DFT results

GGA-PBEsol predicts that the (0001) surface of SiGe (space group P63/mmc) (12.8 Å film, hydrogen-capped) has a calculated minimum direct band gap of 0.884 eV.